r²SCAN predicts that ordered BeSe0.5S0.5 (space group P-4m2, #115) has a phonon frequency ω of the mode with the highest Raman intensity of 528 cm⁻¹, an area fraction of the most intense Raman line in per cent of 47, a scattering efficiency of the strongest Raman line of 110 ×10⁻⁹ per cm per sr, a sum of the scattering efficiencies of all Raman lines of 230 ×10⁻⁹ per cm per sr and an isotropic average of the electronic dielectric tensor of 5.27.

r²SCAN predicts that PrAlO3 (space group Pm-3m, #221) has a highest polar longitudinal optical phonon frequency of 766 cm⁻¹.

r2SCAN+rVV10 predicts that As2P (space group C2/m, #12) (300 K) has a 50% thermal conductivity accumulation frequency of 53 cm⁻¹ and a 90% thermal conductivity accumulation frequency of 123 cm⁻¹.

r2SCAN+rVV10 gives ScPS4 (space group P-1, #2) (600 K) a median group velocity of heat-carrying phonons along the direction of lowest thermal conductivity of 1.5 km s⁻¹ and a median lifetime of phonons carrying heat along the worst-conducting direction of 11 ps.